First-principles data

[linear response in r2SCAN] Sc4Ga3Sn in Imm2: EPC constant λ = 0.30
[linear response in r2SCAN] Nb2VC2 in R-3m: EPC constant λ = 0.39
[linear response in PBEsol] Ta2Te in P4/nmm: EPC constant λ = 0.90
[linear response in r2SCAN] LiSc3S4 in C2/m, spin-orbit: if heavy: EPC constant λ = 0.36
[linear response in r2SCAN] MgAl in P4/mmm: EPC constant λ = 0.42
[linear response in r2SCAN] Ti3ON in C2/m, spin-orbit: if heavy: EPC constant λ = 0.63
[linear response in r2SCAN] Sc4S3 in Cmmm: EPC constant λ = 0.36
[linear response in r2SCAN] ZrTi3N4 in R-3m: EPC constant λ = 0.78